Calculated properties

## ZrTiPt2Si2 (P-4m2)
WC results
hole mass (harmonic mean over directions): 0.610 m_e

## CrVO4-type aluminium phosphate
r²SCAN results
shear modulus (Hill average): 105.7 GPa
Young's modulus (Hill average): 252.4 GPa
Poisson's ratio (Hill average): 0.194
longitudinal speed of sound in a polycrystal: 8.906 km/s
transverse speed of sound in a polycrystal: 5.486 km/s
experimental value: AlPO4 (berlinite, P3121): shear modulus 33 GPa (single crystal, 298 K, isotropic average); AlPO4 (α-quartz type, P3121): Poisson's ratio 0.09 (298 K, Hill average from single-crystal constants, ultrasonic pulse), longitudinal speed of sound 5.29 km/s (298 K, Hill average from single-crystal constants, ultrasonic pulse), transverse speed of sound 3.55 km/s (298 K, Hill average from single-crystal constants, ultrasonic pulse)

## Ba₃Sc₂Bi₄ (C2/m), -0.75% biaxial strain in the (100) plane
GW (G0W0 from PBE) results
calculated smallest direct gap: 1.142 eV

## Ag3I2ClBr6 (C2/m)
HSE results
calculated band gap: 1.28 eV

## Heusler TiFe₂Ga, +1.5% biaxial strain in the (001) plane, other dimensions held
PBEsol+DMFT results
largest lasting moment of a d shell in the paramagnet: 0.509 μB
largest instantaneous moment of a d shell: 1.794 μB
mass enhancement of the quasiparticles: 1.639

## Co₄PdFe (Pmm2)
HSE results
density of states within about 0.2 eV of the Fermi level: 0.358 states/eV per atom
spin polarisation near the Fermi level: -46.10 %
largest spin moment on one atom: 3.321 μB

## ZrNbMnFe (F-43m)
r²SCAN results
density of states within about 0.2 eV of the Fermi level: 0.341 states/eV per atom
mean Fermi velocity: 3.882 10⁵ m/s
shear modulus (Hill average): 86.74 GPa
Young's modulus (Hill average): 226.8 GPa
elastic constant C11: 385.6 GPa
elastic constant C12: 101.3 GPa

## C₇H₆FN₃O₄S₂ (P1), +2.4% biaxial strain in the (001) plane
r²SCAN+D3(BJ) results
remark: doubtful
mean electron mass: 6.69 m_e